{"compound": "Al2S2Se", "space_group": "I41md", "system": "neutral Se vacancy, 40-atom cell, from the pure elements", "method": "rMS-RPBEl", "remark": "doubtful: it includes the strain energy of another functional's geometry", "energy of formation [eV]": 2.8}
{"compound": "Sr4TeSeH4", "space_group": "P2/m, No. 10", "method": "GGA-PBEsol", "remark": "doubtful: it relaxed to a cell whose proportions differ from the given one's by over 8%", "computed band gap [eV]": 1.8}